{"compound": "Ba4NI4Br", "space_group": "I222", "method": "r2SCAN+rVV10", "computed electronic band gap [eV]": 2.11}